Relaxed structures from a DFT study of the reaction Mo((CH3)3CN)2Cl2* → Mo((CH3)3CN)Cl2* + (CH3)3CN* on Mo(110) precovered with 11.4 O per nm²

They can include metastable forms and reference structures, such as a clean host or a free molecule. Learned potentials proposed many of the starting structures, and made any amorphous part.

A slab (Mo100O20), relaxed in rev-vdW-DF2 with the first 50 atoms held:
120
Lattice="13.6343 0 0 -4.5448 12.8545 0 0 0 25" pbc="T T F"
Mo 0 0 6
Mo 2.727 0 6
Mo 5.454 0 6
Mo 8.181 0 6
Mo 10.907 0 6
Mo -0.909 2.571 6
Mo 1.818 2.571 6
Mo 4.545 2.571 6
Mo 7.272 2.571 6
Mo 9.998 2.571 6
Mo -1.818 5.142 6
Mo 0.909 5.142 6
Mo 3.636 5.142 6
Mo 6.363 5.142 6
Mo 9.089 5.142 6
Mo -2.727 7.713 6
Mo 0 7.713 6
Mo 2.727 7.713 6
Mo 5.454 7.713 6
Mo 8.181 7.713 6
Mo -3.636 10.284 6
Mo -0.909 10.284 6
Mo 1.818 10.284 6
Mo 4.545 10.284 6
Mo 7.272 10.284 6
Mo 0.909 1.286 8.226
Mo 3.636 1.286 8.226
Mo 6.363 1.286 8.226
Mo 9.089 1.286 8.226
Mo 11.816 1.286 8.226
Mo 0 3.856 8.226
Mo 2.727 3.856 8.226
Mo 5.454 3.856 8.226
Mo 8.181 3.856 8.226
Mo 10.907 3.856 8.226
Mo -0.909 6.427 8.226
Mo 1.818 6.427 8.226
Mo 4.545 6.427 8.226
Mo 7.272 6.427 8.226
Mo 9.999 6.427 8.226
Mo -1.818 8.998 8.226
Mo 0.909 8.998 8.226
Mo 3.636 8.998 8.226
Mo 6.363 8.998 8.226
Mo 9.089 8.998 8.226
Mo -2.727 11.569 8.226
Mo 0 11.569 8.226
Mo 2.727 11.569 8.226
Mo 5.454 11.569 8.226
Mo 8.181 11.569 8.226
Mo 8.179 0.004 10.438
Mo 5.44 0.065 10.432
Mo 12.756 2.467 10.438
Mo -1.784 5.053 10.447
Mo 5.466 7.728 10.443
Mo 4.554 10.284 10.44
Mo 1.8 10.359 10.429
Mo -1.791 12.806 10.437
Mo 1.868 2.521 10.485
Mo 10.005 2.532 10.468
Mo 4.535 2.614 10.477
Mo 7.273 2.583 10.459
Mo 0.963 5.109 10.49
Mo 9.101 5.115 10.466
Mo 3.621 5.177 10.524
Mo 6.372 5.17 10.451
Mo -2.689 7.632 10.459
Mo 0.038 7.692 10.456
Mo 8.2 7.687 10.462
Mo 2.716 7.77 10.497
Mo -3.597 10.198 10.465
Mo 7.291 10.241 10.462
Mo -0.877 10.263 10.452
Mo 6.371 12.801 10.468
Mo 9.122 12.755 10.455
Mo 2.758 11.693 12.541
Mo 6.488 1.374 12.629
Mo 0.116 3.43 12.638
Mo 3.606 9.173 12.575
Mo 1.07 0.853 12.663
Mo 11.951 1.122 12.715
Mo 9.2 1.297 12.662
Mo 11.025 3.693 12.722
Mo 8.286 3.856 12.718
Mo 5.56 3.986 12.669
Mo -0.808 6.012 12.652
Mo 10.099 6.26 12.725
Mo 7.356 6.427 12.72
Mo 4.606 6.58 12.675
Mo -1.692 8.599 12.671
Mo 9.189 8.832 12.722
Mo 6.397 9.026 12.711
Mo 0.869 9.331 12.666
Mo -2.566 11.168 12.677
Mo 8.297 11.394 12.716
Mo 5.496 11.614 12.671
Mo 0.012 11.911 12.666
Mo 3.613 1.669 12.807
Mo 1.712 6.815 12.827
Mo 2.6 4.249 12.967
O -0.807 10.268 13.646
O 1.707 2.531 13.717
O 0.807 5.071 13.717
O 0.059 7.689 13.677
O -1.67 12.844 13.652
O 6.829 2.911 13.848
O 4.84 8.286 13.838
O 13.268 0.164 13.901
O 10.454 0.337 13.881
O 12.343 2.725 13.912
O 9.565 2.858 13.903
O 4.102 3.274 13.875
O 11.428 5.299 13.92
O 8.653 5.461 13.926
O 5.885 5.614 13.881
O 3.123 5.964 13.912
O 10.535 7.88 13.911
O 7.714 8.062 13.904
O 9.64 10.459 13.903
O 6.772 10.659 13.881
